* Ru(CF3C(O)CC(CF3)O) on the Ru(0001) surface: rev-vdW-DF2 net Bader charge on the adsorbate -1.14 e, work function change on adsorption (one adsorbate per 1.59 nm²) 0.33 eV, highest harmonic wavenumber of the adsorbate 1248 cm-1
* a-Al2O3/a-InGa3Zn2O8 interface with a nearby oxygen vacancy, 0.4 Å into the amorphous Al2O3 from interface 2, at a site bonded to 2 Al + 1 Ga + 1 In, Fermi level at the VBM of amorphous InGa3Zn2O8, against O2 molecules: HISS (remark: one site in one model; a nearby site is lower; a lower state of another sort isn't counted; not checked against measurements) formation energy (charge 0) 5.77 eV
* TiN [Fm-3m], Co migration by the vacancy mechanism, on N's site, paired with a vacancy of N: HSE06 on r2SCAN geometries (remark: not checked against measurements; a hybrid on so coarse a k-mesh is unreliable in a metal; activation energies built on it missed their lab check) migration barrier (in all three dimensions) 2.46 eV
* isolated neutral Sr–Bi atom pair, in the lowest electronic state located: scalar-relativistic r2SCAN energy of the next electron configuration found above the lowest (0.45 Å apart) 0.63 eV, energy of the next electron configuration found above the lowest (0.5 Å apart) 0.37 eV, energy of the next electron configuration found above the lowest (0.6 Å apart) 0.55 eV, energy of the next electron configuration found above the lowest (0.7 Å apart) 0.46 eV, energy of the next electron configuration found above the lowest (1.1 Å apart) 0.87 eV, energy of the next electron configuration found above the lowest (1.2 Å apart) 0.50 eV
* Ni adatom on Al/Ni-terminated D513 Ni2Al3(01-11), ideal bulk truncation, energetically most favorable termination: DFT-PBEsol (remark: not checked against measurements; a lower form of the defect may exist; this ideal face wouldn't be stable in equilibrium) effective formation energy (against the bulk, stoichiometric crystal at 300 °C) 1.38 eV
* gas-phase dissociative ionization e⁻ + Zr(iPr)(OMe)3 → Zr(OMe)3⁺ + iPr + 2 e⁻: PBE0-D3(BJ)//ωB97X-D3(BJ) (remark: not checked against measurements) thermochemical threshold energy at 0 K 8.41 eV
* clean W(110), tetrakis(dimethylamido)hafnium adsorbed on a full inhibitor layer of methanethiol (bound by MeSH → CH3S* + ½ H2; 8.1 per nm²), less one molecule per cell,, 1.48 nm² periodic slab model: r2SCAN+rVV10 (remark: not checked against measurements; the reference layer relaxed to a lower form) molecular adsorption energy (negative if bound) -0.83 eV
* Si(111), with one H on each top Si atom, etch step (*Si)SiCl3 + HF(g) + H2O(g) → *SiH + H2O(g) + SiCl3F(g) (HF breaking the last Si-Si back bond, with H2O as the proton's relay), 1.15 nm² cell: ωB97M-V//r2SCAN+rVV10 (remark: r2SCAN+rVV10 missed its lab check on barriers; a higher saddle may lie on the way; the saddle covers only a later part of the step; the saddle covers only part of the step) reverse barrier (from the adsorbed products) 2.84 eV
* the reaction AlBrI* → AlI* + Br* on Al-terminated γ-TiAl(110): harmonic transition-state theory on rev-vdW-DF2 (remark: this method missed its lab check on barriers) log10 of the forward rate constant in s⁻¹ (200 °C) 9.3, log10 of the forward rate constant in s⁻¹ (300 °C) 9.8, log10 of the forward rate constant in s⁻¹ (400 °C) 10.2, log10 of the backward rate constant in s⁻¹ (300 °C, per site at unit coverages) 11.5
* clean Pt(111), reaction Ru(dmbd)(CO)3 → C9H9O3Ru* + H* (by C-H scission; Ru(dmbd)(CO)3 = tricarbonyl(2,3-dimethylbutadiene)ruthenium), 1.07 nm² periodic slab model: RPBE//r2SCAN+rVV10 (remark: r2SCAN+rVV10 missed its lab check on barriers; its electronic state is in doubt) transition-state energy (relative to the separated reactants) 0.62 eV
* clean Cu(111), reaction Hf(NMe2)4 → C8H23HfN4* + H* (by C-H scission; Hf(NMe2)4 = tetrakis(dimethylamido)hafnium) at a full inhibitor layer of 3-hexyne (bound by hexyne → C6H9* + ½ H2; 2.7 per nm²), in-plane cell area 1.48 nm², pressure of the gas 10 Pa: transition-state theory on rev-vdW-DF2//r2SCAN+rVV10 (remark: not checked against measurements; an unconfirmed saddle; the inhibitors move aside, over an unknown barrier; with estimated vibrations) Arrhenius activation energy of the reaction from the adsorbed state (250 °C) 1.51 eV, log10 of the rate constant of the reaction from the adsorbed state in s⁻¹ (250 °C) -4.6, log10 of the reaction probability per collision (250 °C) -19.5
* monoclinic Pt3Ta [P21/m, no. 11], r2SCAN-relaxed structure, a < b < c: r2SCAN with spin–orbit coupling product ρλ of resistivity and mean free path (constant mean free path, from the conductivity's mean over directions) 31.5 ×10⁻¹⁶ Ω m²
* monoclinic indium gallium zinc oxide (InGaZnO4) [P2/m, no. 10], Al replacing Ga adjacent to Zn on the Ga site, Ga and Zn ordered in rows, charge 0, spin 1/2, about Cs symmetry, nucleus: Al with 5 O at 1.81 to 1.93 Å, part of the defect, 1.84 Å from the atom with the most spin: PBEsol on HSE06 geometries (remark: the isotropic part lacks core polarization) isotropic ²⁷Al hyperfine coupling a -16.0 MHz, axial ²⁷Al hyperfine coupling b (A∥ = a + 2b) 0.60 MHz
* the gas-phase dissociative electron attachment e⁻ + WSCl2 → WSCl⁻ + Cl: PBE0-D3(BJ)//ωB97X-D3(BJ) (remark: not checked against measurements; a ground state's spin is unsure) thermochemical threshold energy at 0 K 2.66 eV
* monolayer GaSe-type AlS on a polar monolayer of CuInP2S6, √3×√3 on 1×1 cells, rotated by 30°, the polar layer strained to fit, the polar layer's dipole away from GaSe-type AlS, which lies on its side without the Cu: r2SCAN+rVV10 (remark: not checked against measurements) valence band maximum relative to the vacuum above (at 0.73 of the way from Γ to M in the supercell's folded zone) -6.360 eV, share of the valence band maximum on layer 1 from the bottom 8 %, share of the valence band maximum on layer 2 from the bottom 92 %, conduction band minimum relative to the vacuum above (at Γ in the supercell's folded zone) -4.590 eV, share of the conduction band minimum on layer 1 from the bottom 99 %, share of the conduction band minimum on layer 2 from the bottom 1 %
* gas-phase dissociative ionization e⁻ + AlH3(SMe2) → AlH3⁺ + Me2S + 2 e⁻: PBE0-D3(BJ)//ωB97X-D3(BJ) (remark: not checked against measurements) thermochemical threshold energy at 0 K 11.19 eV
* gaseous GaCl(OH2)⁻, doublet, in loosely held pieces, anion of: aquachlorogallium: ωB97X-D3(BJ) Hirshfeld charge on the Ga atom -0.38 e, Hirshfeld charge on the Cl atom -0.46 e, Hirshfeld spin population on the Ga atom 0.85, Hirshfeld spin population on the Cl atom 0.06
* cubic cadmium monosulfide [F-43m, no. 216], interstitial Ru atom: DD-RSH-CAM (remark: a lower state may be missing; a further charge may be stable; this method missed its lab check) highest stable charge 3 e, lowest stable charge 0.00 e
* rutile TiO2 with 2 Ga for Ti and 2 interstitial Li in 8 formula units, lowest arrangement found, stress-free, space group C2: r2SCAN+rVV10 (remark: not checked against measurements; functionals give different forms of the rutile cell) share of O in the valence band edge 0.98, share of Ti in the conduction band edge 0.79, share of Ga in the conduction band edge 0.11, share of O in the conduction band edge 0.10
* aqueous conversion of [In(C2H7NO)2(H2O)2]³⁺ (octahedral, singlet, ligand bound by 2 alcohol OH and 2 amine N, protonated at coordinated alcohol O ×2) to [In(C2H7NO)(C2H8NO)(OH)(H2O)3]³⁺ (octahedral, singlet, ligand bound by 1 alcohol OH and 1 amine N, protonated at alcohol O, amine N and coordinated alcohol O), balanced by liquid water; ligand, in any protonation state: ethanolamine: ωB97M-V/SMD//B3LYP-D4 with 12 explicit outer waters and a learned potential's vibrations (remark: not checked against measurements; unsure by about 10 kJ/mol) standard Gibbs energy change at 25 °C 11.0 kJ/mol
* Ta(CH3)3(NH3)Cl2* dissociation into Ta(CH3)3Cl2* + NH3* on the nitrogen-terminated (10-11) surface of ε-TaN: RPBE//rev-vdW-DF2 (remark: this method puts whole depositions too far uphill) reaction energy (each species adsorbed separately) -1.19 eV
* a-InGaZnO (In:Ga:Zn = 1:3:6), Zn atom (bonded to 4 O at 1.93 to 2.21 Å), sample 3, generated by quenching, no defect introduced: r2SCAN with semicore states (remark: such values missed their lab check; a learned potential made the glass) quadrupole coupling C_Q of ⁶⁷Zn 35.0 MHz
* thiophene adsorbed on amorphous SiO2 with 4.1 F per nm², not dissociated, surface concentration 0.69E14 cm-2: r2SCAN+rVV10 (remark: one small patch, and a learned potential made the glass; the surface is metastable, as it has a lower form) deformation energy of the surface 0.01 eV, deformation energy of the adsorbate 0.00 eV, interaction energy of the deformed adsorbate and surface -0.51 eV, nonlocal dispersion term of the adsorption energy -0.38 eV
* OH/H-terminated Ge(100)-(2×1) (one of each per dimer, all OH on the same side of the dimer row), band of the Ge-O stretch of OH bonded to Ge (4 modes per cell), slab model with a cell area of 1.3 nm²: DFT-PBEsol (remark: not checked against measurements) infrared intensity (per cell, field normal to the surface) 94 km/mol